- Sr₂TiN₂Cl₂ [I4/mmm]: WC (remark: doubtful: the gap is so narrow that the bands may be crossed or inverted) computed Eg^dir 0.399 eV
- InAl₃N₄ [Cm]: DFT-PBEsol (remark: doubtful) harmonic mean of the directional hole effective masses 0.811 m_e
- In₂GaP₃ [I4̄m2], -3% equibiaxial strain in (110): WC CBM effective mass 0.08 m_e
- CuNi₂O₄ [Fd3̄m]: revTPSS (remark: doubtful) DOS within ~0.4 eV of EF 0.482 states/eV per atom, spin polarisation in the vicinity of the Fermi level 83.00 %
- Ge₃Si₃N₈ [C2], +4.5% equibiaxial strain in (100): PBE0@PBE computed Eg^dir 4.736 eV
- Sr2TiMnO6 [Fm-3m]: DFT-PBE magnetization M 0.30 Bohr magnetons per atom
- InAlN2 [P3m1], +2% biaxial strain in the (11-20) plane: DFT-PBE computed Eg^dir 0.731 eV; vs expt.: Al0.5In0.5N (alloy, wurtzite, P63mc): optical gap 2.56 eV (film, sputtered on sapphire, degenerate n-type 10^20-10^21 cm-3, Burstein-Moss shifted)
- Al₂PAs [R3m], keeping the Ga₂PAs lattice: MACE-MPA-0+D3(BJ) (machine-learned potential) GH 38.50 GPa, Young's modulus (Voigt–Reuss–Hill average) 101.6 GPa, second-order elastic constant C11 154.3 GPa, second-order elastic constant C12 67.03 GPa, second-order elastic constant C13 58.61 GPa, second-order elastic constant C33 165.4 GPa
- SiSn [I-4m2], at 6 GPa: DFT-r2SCAN cell volume per atom 20.1 A^3/atom
- SnSi₃C₄ [Pmm2]: r²SCAN+D3(BJ) heat of formation -0.04 eV/atom
- beta-tin Si [I4₁/amd]: GFN1-xTB (tight binding) lowest ω_opt(Γ) (< 0 if imaginary) 134.0 1/cm
- ScRe₂SiC [Cmcm]: PET-OMat-S (machine-learned potential) GH 58.30 GPa, Young's modulus (Voigt–Reuss–Hill average) 160.0 GPa, Poisson's ratio (Hill) 0.372, polycrystalline longitudinal elastic wave velocity vl 5.326 km s⁻¹, polycrystalline shear wave velocity 2.406 km s⁻¹, Debye temperature ΘD from the average sound velocity 326.9 K
- Ti₂Sn₃O₁₀ [Cmmm]: MACE-MPA-0 (machine-learned potential) lowest ω_opt(Γ) (< 0 if imaginary) 71.98 1/cm
- Ga₂AlBN₄ [Pm]: MS2 (remark: doubtful: it includes the strain energy of another functional's geometry) heat of formation -0.81 eV/atom
- SnSi₃ [Pmma], +4.5% [010] uniaxial strain, lateral dimensions fixed: SevenNet-0 (machine-learned potential) strain-induced change in total energy 14.70 meV per atom, longitudinal stress in uniaxial tension (+) or compression (−) 4.337 GPa
- Sn₂Ge₂SSe₃ [Pm], (001) plane strained biaxially by +3%, remaining dimensions unchanged: r²SCAN+rVV10 (remark: doubtful) CBM effective mass 0.34 m_e